[rVV10] C3 Ge1 Sn1 Zr3 (space group Pmm2): volume = 19 Å³ per atom
[M11] K2CdO2 (space group I4/mmm): calculated band gap = 8.0 eV
[EAM (force field)] Mg1 Pt5 (space group Cmmm), uniaxial strain ∥ [100]: -0.75%: volume = 15 Å³ per atom
[r2SCAN] Au5In (space group P-62m): resistivity from phonons at 300 K (in the basal plane) = 10.84 μΩ cm, resistivity from phonons at 300 K (along c) = 7.427 μΩ cm, electron-phonon coupling constant λ = 0.493, electrons' mean free path at 300 K = 11.43 nm